compound  symmetry  system  method  remark  calculated VBM–CBM gap [eV]
Au2Ag2Sn  C2/c  -  HSE  -  0.0
Mg2ZrAg  I4/mmm  -  HSE  -  0.0
C10H8Br2Cl2N2Pt  P-1  at 2 gigapascals  HSE06+D3(BJ)  -  3.1
HfZrPdS6  P1  +1% biaxial strain parallel to (010)  HSEsol  -  1.4
tungsten triselenide  P4/mbm  -  HSE  -  0.8
Ba2PbTe3  P-3m1  +2% biaxial strain in (0001), no Poisson relaxation  HSE  -  2.2
Ta2W3Nb2  R-3m  -  HSEsol+SOC  -  0.0
K2NiF4-type C2S  -  at 8 gigapascals  GLLB-SC  -  8.0
AuNbN2  R-3m  -  LDA  doubtful: the gap is so narrow that the bands may be crossed or inverted  0.0
TiRuAl2  F-43m  +1.5% biaxial strain in the (111) plane  QSGW  -  0.6
MnVSe3  P21/m  +2.25% biaxial strain in the (001) plane  HSE12s  -  0.0
NaClF6  R-3  -  r2SCAN+D3(BJ)  -  3.3